r2SCAN predicts that B substituting for N in ordered In0.125Al0.875N (space group Cm) (ordered alloy, Wyckoff position 2a, coordinated by 4 Al at an average distance of 1.94 Å) (remark: the spin is unsure) has an unpaired-electron count n_unp at a net charge of +4 of 0.0, an unpaired-electron count n_unp at a net charge of +1 of 3, an unpaired-electron count n_unp at a net charge of 0 of 2, an unpaired-electron count n_unp at a net charge of -1 of 1, an unpaired-electron count n_unp at a net charge of -2 of 0.0 and a B local moment for q = +1 (PAW sphere) of 0.90 μ_B.

r2SCAN gives the C interstitial in zinc-blende BP (space group F-43m) (remark: the spin is unsure; a lower state may be missing) an unpaired-electron count n_unp at a net charge of +1 of 1, an unpaired-electron count n_unp at a net charge of 0 of 0.0, an unpaired-electron count n_unp at a net charge of -1 of 1, a C local moment for q = +1 (PAW sphere) of 0.38 μ_B and a C local moment for q = -1 (PAW sphere) of 0.35 μ_B.